Calculated properties

With DFT (PBEsol), we obtain for baddeleyite-type NbNO (P21/c) a shortest Nb–X distance (X in the first shell) of 1.986 Å and a longest Nb–neighbour distance in the first coordination sphere of 2.170 Å.
Calculations on ordered Ta₁.₅Nb₀.₅TiC₃ (Pm, no. 6) with DFT (PBE) yield a shortest Nb–X distance (X in the first shell) of 2.197 Å and a longest Nb–neighbour distance in the first coordination sphere of 2.272 Å.
Calculations on ordered LiTa₀.₅Nb₀.₅O₃ (C2, no. 5) with DFT (PBEsol) yield a shortest Nb–X distance (X in the first shell) of 1.949 Å and a longest Nb–neighbour distance in the first coordination sphere of 2.032 Å.
Calculations on Nb4Co7Cu (P2/m) with DFT (PBE) yield a shortest Nb–X distance (X in the first shell) of 2.754 Å and a longest Nb–neighbour distance in the first coordination sphere of 2.987 Å.
With DFT (PBE), we obtain for NbVO5 (Cc) a shortest Nb–X distance (X in the first shell) of 1.826 Å and a longest Nb–neighbour distance in the first coordination sphere of 2.209 Å.
Calculations on NbPtSe₄ (P2/m, no. 10) with PBE+D3(BJ) yield a shortest Nb–X distance (X in the first shell) of 2.567 Å and a longest Nb–neighbour distance in the first coordination sphere of 2.612 Å.
Calculations on BiNbSe₄ (P2/m, no. 10) with PBE+D3(BJ) yield a shortest Nb–X distance (X in the first shell) of 2.576 Å and a longest Nb–neighbour distance in the first coordination sphere of 2.631 Å.
Calculations on NbWMo₂ (Pm, no. 6) with DFT (PBE) yield a shortest Nb–X distance (X in the first shell) of 2.753 Å and a longest Nb–neighbour distance in the first coordination sphere of 2.808 Å.
Calculations on ordered Ta₀.₂₅Nb₀.₇₅N (C2/m, no. 12) with r2SCAN meta-GGA yield a shortest Nb–X distance (X in the first shell) of 2.201 Å and a longest Nb–neighbour distance in the first coordination sphere of 2.367 Å.
With DFT (PBEsol), we obtain for monoclinic AlNbO₄ (C2/m, no. 12) a shortest Nb–X distance (X in the first shell) of 1.795 Å and a longest Nb–neighbour distance in the first coordination sphere of 2.294 Å.
With r2SCAN meta-GGA, we obtain for NbO₂ (C2/m, no. 12) (+2.4% biaxial strain in the (100) plane) (remark: doubtful) a shortest Nb–X distance (X in the first shell) of 1.779 Å.
With DFT (PBEsol), we obtain for TiNbMoSi₆ (P2, no. 3) a shortest Nb–X distance (X in the first shell) of 2.588 Å and a longest Nb–neighbour distance in the first coordination sphere of 2.749 Å.
With DFT (PBE), we obtain for ZrTaNbN₃ (C2/c, no. 15) a shortest Nb–X distance (X in the first shell) of 2.221 Å and a longest Nb–neighbour distance in the first coordination sphere of 2.331 Å.
With DFT (PBEsol), we obtain for TaNbCN (Pm, no. 6) a shortest Nb–X distance (X in the first shell) of 2.220 Å and a longest Nb–neighbour distance in the first coordination sphere of 2.253 Å.
Calculations on HfZr₄NbN₆ (Cm, no. 8) with r2SCAN meta-GGA yield a shortest Nb–X distance (X in the first shell) of 2.255 Å and a longest Nb–neighbour distance in the first coordination sphere of 2.304 Å.
With DFT (PBEsol), we obtain for VNbO₄ (Pc, no. 7) a shortest Nb–X distance (X in the first shell) of 1.921 Å and a longest Nb–neighbour distance in the first coordination sphere of 2.073 Å.
With DFT (PBE), we obtain for ordered K₃Ta₀.₅Nb₀.₅Se₈ (C2, no. 5) a shortest Nb–X distance (X in the first shell) of 2.665 Å and a longest Nb–neighbour distance in the first coordination sphere of 2.677 Å.
Calculations on Ti₄NbN₅ (C2/m, no. 12) with DFT (PBE) yield a shortest Nb–X distance (X in the first shell) of 2.176 Å and a longest Nb–neighbour distance in the first coordination sphere of 2.188 Å.
With DFT (PBEsol), we obtain for ZrTa2Nb3N6 (Cm) a shortest Nb–X distance (X in the first shell) of 2.169 Å and a longest Nb–neighbour distance in the first coordination sphere of 2.227 Å.
Calculations on NbW3S3Se5 (Pm) with PBE+D3(BJ) yield a shortest Nb–X distance (X in the first shell) of 2.435 Å and a longest Nb–neighbour distance in the first coordination sphere of 2.582 Å.
Calculations on ordered Ta₀.₁₂₅Nb₀.₈₇₅C (P2/m, no. 10) with DFT (PBEsol) yield a shortest Nb–X distance (X in the first shell) of 2.221 Å and a longest Nb–neighbour distance in the first coordination sphere of 2.231 Å.
Calculations on HfTi₂Nb₃N₆ (C2/m, no. 12) with DFT (PBEsol) yield a shortest Nb–X distance (X in the first shell) of 2.145 Å and a longest Nb–neighbour distance in the first coordination sphere of 2.262 Å.
Calculations on Nb₅VN₃ (Cm, no. 8) with DFT (PBE) yield a shortest Nb–X distance (X in the first shell) of 2.129 Å and a longest Nb–neighbour distance in the first coordination sphere of 2.208 Å.
With r2SCAN meta-GGA, we obtain for ordered NbAs₀.₅P₀.₅ (Cm, no. 8) a shortest Nb–X distance (X in the first shell) of 2.528 Å and a longest Nb–neighbour distance in the first coordination sphere of 2.635 Å.